First-principles data

Crystal & Symmetry & Case & Method & Calculated Kane energy of the transition across the least direct gap [eV] \\
\hline
Tl2BiF5 & Amm2 & gap: HSE06, wavelength: 589, thickness: 500 & r2SCAN+rVV10 & 0.00 \\
antimony sesquioxide (Sb₂O₃) & Fd3̄m, cubic & - & r2SCAN & 0.73 \\